Calculations on bismuth scandium oxide (BiScO3) [R3c] (under 5 GPa pressure) with AM05 yield a computed band gap of 3.10 eV. Calculations on MgZn5Se3Te3 [P3m1] with r2SCAN+rVV10 yield a hole mass (harmonic mean over directions) of 0.325 m_e. Calculations on InGeSbTe4 [I-4m2] (under 8 GPa pressure) with r²SCAN yield a volume of 27.3 Å³ per atom. With PBEsol, we obtain for zincblende beryllium selenide [F-43m] (uniaxial [110] strain of -2%) a volume of 16.7 Å³ per atom. Calculations on CdPbS2 [P4/mmm] with PBE yield a volume of 22.0 Å³ per atom. With PBE+U, we obtain for K3Cr2F9 [P63/mmc] a lattice constant a of 5.909 Å and a lattice constant c of 14.81 Å. Calculations on ZnHfO3 [R32] (uniaxial [0001] strain of +0.75%) with PBEsol yield a mean electron effective mass of 0.36 electron masses. With revPBE, we obtain for ZrWC2 [P-6m2] (-1% biaxial strain in the (0001) plane) a density of states within about 0.2 eV of the Fermi level of 0.664 states/eV per atom, a mean Fermi velocity of 3.043 10⁵ m/s, an energy relative to the unstrained cell of 4.621 meV/atom and a mean in-plane stress, positive in tension of -5.904 GPa.